First-principles data

compound	symmetry	system	method	remark	result
monoclinic FePTe	P2_1/c	on the lattice of FeAsTe	r²SCAN	without LO-TO splitting	highest zone-center phonon 384 cm⁻¹
triclinic TlIn3H4S4	P1	-	HSE06+D3(BJ)	-	formation energy -0.37 eV per atom
monoclinic MgPbCdCuTe4	P2/m	-	r²SCAN	-	formation energy -0.36 eV per atom
tetragonal Y3Co2Ga	P4/mmm	on the lattice of Sc3Co2Ga	GGA-PBEsol	-	lowest optical phonon at the zone centre (negative if imaginary) 83.36 cm⁻¹